With ωB97X-D3(BJ), we obtain for the gas-phase reaction CoCp(CO) + Si(CH3)(OSiH3)3 → Co(Si(OSiH3)3)(CH3)Cp(CO) (second reactant: a molecular model of a methyl; surface modeled: a low-k organosilicate) a q_Hirshfeld(Co) in the first reactant of 0.15 e, a Si–C bond length (reacting bond, second reactant) of 1.84 Å, a Si–C Mayer bond order in the second reactant (reacting bond) of 1.22 and a Hirshfeld charge of the reacting Si atom in the second reactant of 0.57 e.